compound & symmetry & case & theory & remark & result \\
\hline
gaseous AlCl2(hfac)⁺ & - & doublet, cation of: dichloro(hexafluoroacetylacetonato)aluminium & ωB97X-D3(BJ) & - & zero-point energy 1.930 eV \\
clean Si(100)-p(2×2) surface with asymmetric dimers & - & surface Si atom (bonded to 3 Si, and to N of the adsorbate; 0.4 Å below the adsorbate-free surface's top heavy atom; one of 2 alike) beside intact adsorbed SiH(NMe2)3, coverage 0.85 per nm² & r²SCAN+rVV10 & at best metastable, as a reacted form is lower & shortest bond length Si-Si 2.35 Å; longest bond length Si-Si 2.40 Å; bond length Si-N (to the adsorbate) 2.00 Å \\
clean (110) facet of Mo & - & reaction MoO2Cl2 → MoO2Cl2* (between the inhibitors) at a full inhibitor layer of 1-hexyne (bound by BuCCH → C6H9* + ½ H2; 5.9 per nm²), less one molecule per cell,, 1.54 nm² cell, gas at 10 Pa & transition-state theory on optB88-vdW//r²SCAN+rVV10 & not checked against measurements; from a constrained structure, not a true saddle; the top may be a constrained point on the way into the layer; with estimated vibrations & log10 of the net rate per site in s⁻¹, ignoring competing reactions (250 °C) 0.3; log10 of the net rate per site in s⁻¹, ignoring competing reactions (400 °C) 0.1; log10 of the net rate per site in s⁻¹, ignoring competing reactions (550 °C) -0.1 \\
gaseous SiI(OMe)2⁻ & - & singlet, anion of: iododimethoxosilicon & ωB97X-D3(BJ) & - & Si-I distance 2.812 Å; shortest Si-O distance (center to ligand) 1.681 Å; longest Si-O distance (center to ligand) 1.706 Å; smallest I-Si-O angle 94 degrees; largest I-Si-O angle 98 degrees; O-Si-O angle 98 degrees \\
(001)-oriented anatase TiO₂ after surface hydroxylation (4.7 × 10¹⁴ terminal OH groups/cm²) & - & O atom (in ClMoO2; bonded to Mo, and to Ti of the surface) of the adsorbed product of the step O-H* + MoO2Cl2 → O-MoO2Cl* + HCl, coverage 0.78 per nm² & r²SCAN ΔSCF on r²SCAN+rVV10 geometries & not checked against measurements; the real surface's full reconstruction is left out; the product may have lower forms & core-level O 1s binding-energy shift (relative to O bonded to Mo in gaseous MoO2Cl2) -2.20 eV; initial-state part of the O 1s shift (relative to O bonded to Mo in gaseous MoO2Cl2) -0.61 eV; final-state (screening) part of the O 1s shift (relative to O bonded to Mo in gaseous MoO2Cl2) -1.59 eV \\
surface-hydroxylated m-HfO₂(1̄11) (2.3 OH_t and 2.3 OH_br per nm²) & - & C atom (bonded to 3 H and C; one of 3 alike) of intact adsorbed NEt3, coverage 0.76 per nm² & r²SCAN+rVV10 & - & bond length C-H 1.09 Å; bond length C-C 1.52 Å; height above the adsorbate-free surface's top heavy atom 3.0 Å \\
non-crystalline InGaZnO₄ formed by cooling at 3 kelvin per picosecond & - & O atom (neighbours Ga at 1.88 Å (which has 4 O), Zn at 2.00 Å (3 O), Zn at 2.10 Å (4 O), In at 2.18 Å (5 O); 2.97 Å from the defect) at an O vacancy (charge +2; the missing O was bonded to 1 In, 1 Ga and 2 Zn; nearest metals Zn at 2.2 Å, In at 2.5 Å, Ga at 2.7 Å, Zn at 3.0 Å and In at 3.5 Å), 1 eV broadening, energy scale calibrated to ZnO's measured peak & r²SCAN with half a core hole & such values missed their lab check; a learned potential made the glass; includes a lasting rearrangement of the glass & onset of the O K-edge absorption (where the cross-section reaches 0.25 Mb) 532.23 eV; centroid of the O K-edge absorption (over 528 to 548 eV) 538.69 eV; peak energy of the O K-edge absorption (1st of 2 peaks) 535.5 eV; peak energy of the O K-edge absorption (2nd of 2 peaks) 538.0 eV \\
Zn-doped polar orthorhombic Hf₀.₅Zr₀.₅O₂ (Pca2₁) with Zn on 3.12% of cation sites and charge-compensating vacancies on 1.56% of O sites & - & stress-free, one quasi-random Zr16Hf15ZnO63 cell, uniform polarization reversal with oxygen crossing the cation planes, through Pbcm & PBEsol & the same calculation in r2SCAN+rVV10 missed its lab check; real films switch at far lower fields & intrinsic coercive field from the path's steepest slope (forward) 15.7 MV/cm; intrinsic coercive field from the path's steepest slope (backward) 15.7 MV/cm \\
Mo–Ba pair (neutral atoms, isolated) & - & lowest electronic state found, relative to the separate atoms & scalar-relativistic PBE0 & not checked against measurements & interaction energy (0.35 Å apart) 8787.8 eV; interaction energy (0.4 Å apart) 6056.0 eV; interaction energy (0.45 Å apart) 4364.3 eV; interaction energy (0.5 Å apart) 3238.4 eV; interaction energy (0.6 Å apart) 1846.4 eV; interaction energy (0.7 Å apart) 1069.0 eV \\
β-Ga2O3 (C2/m) with H on 1.11% of the O sites (6.3×10²⁰ cm⁻³) & - & periodic array of neutral dopants, site beside 3 Ga (1 of them tetrahedral), at the undoped r2SCAN lattice, site symmetry m, no spin-orbit coupling & TASK on r²SCAN geometries & not checked against measurements; another form is close in energy, and other methods may prefer it & shift of the valence band edge on doping (aligned at the host's cores) -0.017 eV; spectral weight kept by the valence band edge 96 %; share of the valence band edge on H 0.0 %; shift of the conduction band edge on doping (aligned at the host's cores) 0.032 eV; spectral weight kept by the conduction band edge 97 %; share of the conduction band edge on H 0.6 % \\
the gas-phase dissociative ionization e⁻ + AsH2(tBu) → AsH(tBu)⁺ (rearranged) + H + 2 e⁻ & - & - & CCSD(T)//ωB97X-D3(BJ) & not checked against measurements & thermochemical threshold energy at 0 K 10.87 eV \\
CH₂C(CH)O(ads) → CHC(CH)O(ads) + H(ads) on the Ru(101̄5) surface & - & - & optB88-vdW//rev-vdW-DF2 & the same calculation in rev-vdW-DF2 missed its lab check & activation barrier from the adsorbed reactant 0.78 eV \\
the reaction H2* + Cl* → HCl* + H* on Si-terminated TiSi(210) (axes b < c < a) & - & - & harmonic transition-state theory on rev-vdW-DF2 & this method missed its lab check on barriers & log10 of the forward rate constant in s⁻¹ (200 °C, per site at unit coverages) -1.1; log10 of the forward rate constant in s⁻¹ (300 °C, per site at unit coverages) 1.2; log10 of the forward rate constant in s⁻¹ (400 °C, per site at unit coverages) 2.9; log10 of the backward rate constant in s⁻¹ (300 °C, per site at unit coverages) 10.6 \\
gas-phase reaction Se(tBu)2 → Se(tBu) + tBu & - & - & a collision-limit estimate on r²SCAN-D4//PBE0-D3(BJ) & not checked against measurements & log10 of an upper bound on the high-pressure rate constant in s⁻¹ (200 °C) -2.4; log10 of an upper bound on the high-pressure rate constant in s⁻¹ (300 °C) 1.6; log10 of an upper bound on the high-pressure rate constant in s⁻¹ (400 °C) 4.3 \\
TS1 for Si–O cleavage by HCl in the SiO₂ cluster model Si(OH)₂F-OSi(OH)₃ in aqueous solution & - & 3 further explicit waters, etchant at 1 mol/L, its parts already together, associative path; at this point: Si-Cl forms and H transfer & ωB97M-V/SMD//B3LYP-D4 & - & Si-O Wiberg bond order (bond to the leaving group) 0.46; intrinsic atomic orbital charge on the central Si 1.83 e; intrinsic atomic orbital charge on the leaving O -0.90 e; Si-Cl Wiberg bond order (forming bond) 0.57 \\
Zr dopant on the Hf site at the 180° (100) domain wall in orthorhombic Pca2_1 Hf₀.₅Zr₀.₅O₂ & - & with the tetragonal pattern kept and the polar layers in register, cations ordered in planes that alternate along c, charge 0, defect at (0, 0, 0) of the non-polar parent's cell, one defect per 51 Å² of wall & r²SCAN+rVV10 & not checked against measurements & size of its energy difference between the two domains 0.001 eV \\
tetragonal Hf₂Ge & I4/mcm & r2SCAN structure & r²SCAN+SOC & - & product ρλ of resistivity and mean free path (constant mean free path, along a) 30.4 ×10⁻¹⁶ Ω m²; product ρλ of resistivity and mean free path (constant mean free path, along c) 11.1 ×10⁻¹⁶ Ω m²; product ρλ of resistivity and mean free path (constant mean free path, from the conductivity's mean over directions) 19.2 ×10⁻¹⁶ Ω m² \\
zinc-blende SiGe & F-43m & interstitial H next to interstitial O, an ordered alloy, charge 0, spin 1/2, about Cs symmetry, nucleus: Si with 4 Ge at 2.40 Å, 6.0 Å from the atom with the most spin, mean of 2 alike & r²SCAN on HSE06 geometries & this charge is never the stable one; the isotropic part lacks core polarization & isotropic ²⁹Si hyperfine coupling a -15.5 MHz; axial ²⁹Si hyperfine coupling b (A∥ = a + 2b) -2.19 MHz \\
interstitial N at the coincidence interface of Al-terminated θ-CuAl2(001) with O-terminated α-quartz SiO2(0001) & - & one solute atom per 1.08 nm², matched at 3:5 surface cells, rotated by 15°, SiO2 strained by 3.5% and -0.4% & r2SCAN & not checked against measurements; an idealized interface, with no sites tried inside the SiO2; the partner has distorted & segregation energy from an interstitial site in bulk CuAl2 (negative if bound) (most stable site) -0.54 eV \\
aqueous reaction of HCl with [In(OH)₃-NH₂]⁻, a cluster representing InN in base, to break the In-N bond & - & 3 further explicit waters, etchant at 1 mol/L, its parts already together, a path on which the metal first binds the new group & r²SCAN-D4/SMD//B3LYP-D4 & this method missed its lab check; the metal has fewer neighbors than in many solids, so may react far more easily than its film; the metal may hold too few waters; ωB97M-V's barriers on metals are below measured ones & Gibbs energy barrier at 25 °C (largest rise from the reactants or any minimum reached first) 38.6 kJ/mol; log10 of the Eyring rate per bond in s⁻¹ (25 °C, 1 mol/L of preassociated etchant) 6.0 \\
Si₄O₅N₂ on Si(001) & - & Si dangling bond (backed by three Si, a centre of the Pb family) near the interface, 0.9 Å into the Si from interface 1, total charge +1, reaction: among the atoms of Si-H + H in a bond of the channel, a step that breaks Si-H and Si-H and forms Si-Si and H-H & r2SCAN & one path at one site in one model; a more direct path may be much lower; the end is hardly a minimum; the end differs between HSE06 and r2SCAN; a lower spin state wasn't relaxed; the same calculation in HSE06 missed its lab check & reverse barrier 0.09 eV \\
NH₂/NH-terminated amorphous Si₃N₄ (4.3 NH₂/nm², 4.3 NH/nm²) & - & reaction [C2H3O2]* + Mo(MeCp)(CO)2(NO) → [C2H3O2]Mo(MeCp)(CO)(NO)* + CO (Mo(MeCp)(CO)2(NO) = dicarbonyl(methylcyclopentadienyl)(nitrosyl)molybdenum) at a full inhibitor layer of acetic acid (bound by AcOH + NH2* → C2H3O2* + NH3; 4.3 per nm²), less one molecule per cell,, 1.16 nm² cell, gas at 10 Pa & transition-state theory on optB88-vdW//r²SCAN+rVV10 & not checked against measurements; its edge-sharing tetrahedra may be unusually reactive; one patch of a glass that a learned potential made; the slab has a lower form; with estimated vibrations & log10 of the net rate per site in s⁻¹, ignoring competing reactions (150 °C) -8.6; log10 of the net rate per site in s⁻¹, ignoring competing reactions (250 °C) -7.2; log10 of the net rate per site in s⁻¹, ignoring competing reactions (350 °C) -6.2 \\
clean h-La₂O₃(0001) surface & - & Cl atom (bonded to 3 La of the surface) of the adsorbed product of the step HfCl4 → HfCl3* + Cl*, coverage 0.83 per nm² & PBEsol ΔSCF on r²SCAN+rVV10 geometries & not checked against measurements; the product may have lower forms; a little less sure, as it converged slowly & core-level Cl 2p3/2 binding-energy shift (relative to Cl bonded to Hf in gaseous HfCl4) -3.63 eV \\
an O vacancy near the interface of amorphous SiO2 on amorphous InGaZnO4 (model 2) & - & 5.4 Å into the amorphous SiO2 from interface 1, total charge 0, reaction: Si-Si + HCl → Si-Cl + H-Si & r²SCAN + transition-state theory with a kT/h prefactor & one path at one site in one model; may include a change elsewhere in the stack; not checked against measurements & log10 of the zero-point-corrected forward rate per second (at 125 °C) -7.4; log10 of the zero-point-corrected forward rate per second (at 400 °C) 1.1; log10 of the zero-point-corrected reverse rate per second (at 125 °C) -3.4; log10 of the zero-point-corrected reverse rate per second (at 400 °C) 3.5 \\
SiOₓ glass (x = 1.5, simulated as Si₄₄O₆₆) & - & one H2O molecule, at one cell's bottleneck, in a ring of 7 Si and 6 O atoms, centred 1.92 Å from the nearest atom of the undisturbed glass, closest contact H to O 1.60 Å & transition-state theory on r²SCAN+rVV10 & not checked against measurements; the glass is a bond-switching model; uncertain by an order of magnitude or more; a real film may be far more permeable & log10 of the permeability in mol/(m s Pa) (that cell's, dilute gas, 200 °C) -19.2; log10 of the permeability in mol/(m s Pa) (that cell's, dilute gas, 400 °C) -18.2; log10 of the permeability in mol/(m s Pa) (that cell's, dilute gas, 900 °C) -17.1 \\
aqueous Si(CH₃)₃-NHSiH₃ + OH⁻ reaction (Si–N cleavage, SiCN cluster model) & - & 3 further explicit waters, etchant at 1 mol/L, associative path & ωB97M-V/C-PCM//B3LYP-D4 & this method missed its lab check; the change with temperature is unreliable; ωB97M-V's Si-N barriers are far below those from measured etch rates & log10 of the Eyring rate per bond in s⁻¹ (80 °C, 1 mol/L of etchant) -2.9 \\
the gas-phase dissociation Si(OEt)2⁻ → Si(OEt)⁻ + OEt & - & - & ωB97M-V//ωB97X-D3(BJ) & not checked against measurements; a structure keeps a stray imaginary mode; more diffuse functions might bind the anion more; the ion is at best metastable & dissociation energy at 0 K 4.11 eV \\
monoclinic Al₇InN₈ & Cm & W substituting for In, an ordered alloy & HSE06 & - & zero phonon line (hole capture at charge +1) 2.31 eV; relaxation energy (hole capture at charge +1) 0.72 eV; mean phonon energy (hole capture at charge +1) 87 meV; lower bound on the Huang Rhys factor (hole capture at charge +1) 8.3; classical barrier to nonradiative capture (hole capture at charge +1) 0.87 eV; emission peak if radiative (hole capture at charge +1) 1.59 eV \\
hydroxylated α-quartz SiO₂(0001) with 9.7 geminal silanols per nm² & - & etch step (*O)2SiF(OH) + H2O(g) → (*O)SiF(OH)2 + *OH (H2O breaking the Si-O back bond), 1.44 nm² cell & transition-state theory on rev-vdW-DF2//r²SCAN+rVV10 & r2SCAN+rVV10 missed its lab check on barriers; a higher saddle may lie on the way & log10 of the rate of crossing the barrier in s⁻¹ (from the gas at 1 Torr, per free site, 25 °C) -15.3; log10 of the rate of crossing the barrier in s⁻¹ (from the gas at 1 Torr, per free site, 250 °C) -8.0; log10 of the rate of crossing the barrier in s⁻¹ (from the gas at 1 Torr, per free site, 600 °C) -3.9; log10 of the rate constant of crossing the barrier in s⁻¹ (from the adsorbed state, 25 °C) -12.4; log10 of the rate constant of crossing the barrier in s⁻¹ (from the adsorbed state, 250 °C) -2.0; log10 of the rate constant of crossing the barrier in s⁻¹ (from the adsorbed state, 600 °C) 3.5 \\
Au & Fm-3m & free-standing 1.86 nm thick (100) film, 9 atomic layers, 300 K, current along [011] & PBEsol on rescaled r²SCAN geometries & not checked against measurements & ballistic conductance per width (Fermi level shifted by -0.2 eV) 20.8 G₀/nm; ballistic conductance per width (Fermi level shifted by -0.1 eV) 20.7 G₀/nm; ballistic conductance per width (Fermi level shifted by +0.1 eV) 21.6 G₀/nm; ballistic conductance per width (Fermi level shifted by +0.2 eV) 22.1 G₀/nm \\
cubic Cu & Fm3̄m & S_Cu at the unstable stacking fault along the 1/2[11̄0] slip path on (110) & RPBE on r²SCAN geometries & not checked against measurements & segregation energy (on the site nearest the fault plane, negative if bound) -0.702 eV \\
reaction Ir(PF₃)(g) + e⁻ → Ir⁺(g) + PF₃(g) + 2e⁻ & - & - & r²SCAN-D4//ωB97X-D3(BJ) & not checked against measurements; a ground state's spin is unsure & thermochemical threshold energy at 0 K 11.67 eV \\